First-principles data

FeCu8 (I4/mmm), (110) surface, 10.7 Å film by optB88-vdW (remark: not the ground state; doubtful: it includes the strain energy of another functional's geometry) → specific surface energy 1.87 J m-2
Au2Ca5 (C2/c), (001)-oriented surface, film thickness 7.6 Å by HSE12s → density of states N(E) averaged over approximately EF ± 0.2 eV 0.594 states/eV per atom
FeCrVSi (F-43m), (110)-oriented surface, film thickness 6.0 Å by rMS-RPBEl (remark: doubtful) → total magnetic moment per atom 0.60 μB per atom
B4PAsSb2 (R3m) by DFT (LDA) → calculated minimum direct band gap 1.358 eV
InGaAl2O6 (R3m), Mg substituting for Ga, 1 in 4 by DFT-r2SCAN → a-axis length 3.153 Å, unit-cell edge length c 36.21 Å, mean dopant–neighbour distance over the 5 closest atoms 1.997 Å, atomic volume change ΔΩ/Ω0 0.926 %
In3Cu (P21/m), (010)-oriented surface, film thickness 15.8 Å by DFT-HSE06 → density of states N(E) averaged over approximately EF ± 0.2 eV 0.331 states/eV per atom
AuKRbSb (Amm2), Te on the Sb site (10-fold site), site fraction 1/8 by DFT-HSE06 → calculated largest gap near EF 1.001 eV, calculated ε(lowest unoccupied) − ε(highest occupied) 0.000 eV
AlGa2InP4 (I-4), neutral In on the Ga site (site 1 of 2), 40-atom supercell, referenced to the pure elements by GAM (remark: doubtful: it includes the strain energy of another functional's geometry) → defect formation enthalpy ΔHf 0.85 eV
Nb2CuAl3 (P63/mmc), Pd substituting for Cu, 25% Pd by DFT-r2SCAN → density of states N(E) averaged over approximately EF ± 0.4 eV 0.345 states/eV per atom
Al3CuAg (I4mm), (110)-oriented surface, film thickness 11.9 Å by rev-vdW-DF2 (remark: doubtful: it includes the strain energy of another functional's geometry) → specific surface energy 1.23 J m-2
MgCu2SiTe3S (Pc) by MACE-MPA-0 (machine-learned potential) → E_f -0.38 eV per atom
NbSiSb (P4/nmm), (100) surface, 9.1 Å film by DFT-HSE06 → E_vac − EF 4.39 eV